| Formula | Space group | System | Functional | Remark | Result |
|---|---|---|---|---|---|
| γ-MnO(OH) | P21/c | at 600 K | r²SCAN+U | - | lattice thermal conductivity κL 8.5 W/m-K; monoisotopic lattice thermal conductivity 8.5 W/m-K; lattice thermal conductivity at a crystallite size of 100 nm 6.6 W/m-K; lattice thermal diffusivity (D_lat) 2.2 mm²/s; volumetric specific heat at constant volume 3.86 MJ/(m³ K); anharmonic phonon linewidth as a percentage of phonon frequency (weighted by heat capacity) 3.4 |
| hexagonal In₂Zn₄O₇ | P6₃/mmc | - | r²SCAN | - | energy above the convex hull 79 meV per atom; atomisation energy per atom 3.99 eV per atom; calculated density 6.11 g/cm³ |
| tetragonal FeCu₄La₄BaO₁₃ | P4/m | at a temperature of 300 K | r²SCAN+U | metallic, and in good metals electrons carry most of the heat; the lattice part leaves out scattering by electrons, so may be too high | lattice thermal conductivity κL 2.7 W/m-K; monoisotopic lattice thermal conductivity 2.7 W/m-K; lattice thermal conductivity at a crystallite size of 100 nm 2.2 W/m-K; lattice thermal diffusivity (D_lat) 0.97 mm²/s; volumetric specific heat at constant volume 2.77 MJ/(m³ K); anharmonic phonon linewidth as a percentage of phonon frequency (weighted by heat capacity) 3.9 |
| orthorhombic yttrium(III) selenide (Y₂Se₃) | Fddd | at a temperature of 300 K | r²SCAN+rVV10 | - | ω at 50% κph accumulation 38 cm^-1; ω at 90% κph accumulation 100 cm^-1 |
| orthorhombic GeSeS | Pmm2 | at a temperature of 300 K | r²SCAN+rVV10 | - | median group velocity vg of the heat carriers in the direction of maximum thermal conductivity 3.8 km s⁻¹; τ_median of heat carriers along the axis of largest κ 10 ps |
| β-magnesium molybdate | C2/m | - | r²SCAN | - | constant-volume specific heat capacity at 298 K 0.593 J/g·K |
| orthorhombic CuCa₂ | Pnma | - | r²SCAN | - | resistivity temperature coefficient α at 300 K 0.35 % per K; 77 K resistivity 3.2 μΩ cm; electrical resistivity ρ at 300 K of a 8 nm wire oriented along the most favourable of the three axes 31 μΩ cm; current-weighted average electron MFP ⟨ℓ⟩ at 300 K 13 nm; Drude lifetime τD at T = 300 K 24 fs; electronic contribution to the thermal conductivity at 300 K (Wiedemann–Franz law) 44 W/m-K |
| tetragonal Pt₅MgAs | P4/mmm | - | PBEsol + SOC | - | intraband plasma frequency Ωp 3.7 eV; r.m.s. band velocity at the Fermi level 0.42 ×10⁶ m/s; ħω_ln 12 meV; λ-weighted rms phonon frequency √⟨ω²⟩ 14 meV; λ⟨(ħω)²⟩ 50 meV²; phonon energy ħω where cumulative λ(ω) reaches λ/2 12 meV |